DFT results

| Compound | Symmetry | System | Functional | Remark | Result |
|---|---|---|---|---|---|
| alpha-quartz SiO₂ | P3₂21 | substitutional aluminum on the silicon site neighboring substitutional sulfur on the oxygen site, charge state 0, C1 symmetry | RPBE at r²SCAN's lattice | - | mean distance from Al to 3 O neighbours (for the defect's Al) 1.720 Å |
| cleavage of the WF–OH bond in gas-phase WF(OH) | - | - | r²SCAN-D4//ωB97X-D3(BJ) | not checked against measurements; a ground state's spin is unsure | bond dissociation energy at 0 K 4.95 eV |
| a-In-Ga-Zn-O (In:Ga:Zn = 2:1:1) containing an F_i defect | - | at a site where it rests at charge -1 as a fluoride ion, with F bonded to Ga at 2.10 Å, In at 2.22 Å, Zn at 2.26 Å, Fermi level at the conduction band minimum, against ½F2 | HSE06 | a learned potential made the glass; not checked against measurements; one site in one model | formation energy (charge -1) -3.19 eV |
| InGaZnO₄ | P2/m | zinc antisite on the indium site, Ga and Zn ordered in rows, charge +1, spin 1, on the In site with 6 O at a mean 2.19 Å, about Cs symmetry, nucleus: O with 2 Zn at 2.06 to 2.09 Å and 2 In at 2.19 to 2.24 Å, with the most spin, mean of 2 alike | r²SCAN on HSE06 geometries | - | quadrupole coupling eQVzz/h of ¹⁷O -5.20 MHz; net spin on the atom (in its Voronoi cell) 0.315 electrons |
| β-Si₃N₄ | - | substitutional antimony on the silicon site, spin state with total moment 0 μB for defect charge -1 and 1 μB for defect charge -2 | DD-r²SCAN + one-dimensional multiphonon theory with HSE06 coupling | it has rearranged away from the named sites; such values missed their lab check badly, and real capture can be far faster | direct multiphonon capture cross-section at 300 K (electron capture at charge -1) 6.3e-21 cm² |
| gas-phase dipolar dissociation e⁻ + BiCl → Bi⁺ + Cl⁻ + e⁻ | - | - | B2GP-PLYP-D3(BJ)//ωB97X-D3(BJ) | not checked against measurements; an atom's spin-orbit lowering may be too small | thermochemical threshold energy at 0 K 6.78 eV |
| amorphous In-Ga-Zn oxide (In:Ga:Zn = 1:2:1) | - | O atom (bonded to 1 In and 2 Ga at 1.84 to 2.18 Å), defect-free, quenched sample 2 | HSE06 on r²SCAN geometries | such values missed their lab check; a learned potential made the glass | quadrupole coupling C_Q of ¹⁷O 5.11 MHz |
| amorphous HfO2 with 6.7 OH per nm² | - | reaction [I]* + HfCp(NMe2)3 → NMe2* + [I]Hf(C5H5)(NMe2)2 (HfCp(NMe2)3 = (cyclopentadienyl)tris(dimethylamido)hafnium) at a full inhibitor layer of iodoethane (bound by EtI → C2H5* + I*; 1.7 per nm²), 1.19 nm² cell, gas at 10 Pa | transition-state theory on HSE06-D3(BJ)//r²SCAN+rVV10 | not checked against measurements; from a constrained structure, not a true saddle; one patch of a glass that a learned potential made; other bonds change too; with estimated vibrations | log10 of the net rate per site in s⁻¹, ignoring competing reactions (150 °C) -9.1; log10 of the net rate per site in s⁻¹, ignoring competing reactions (250 °C) -8.7; log10 of the net rate per site in s⁻¹, ignoring competing reactions (350 °C) -8.5 |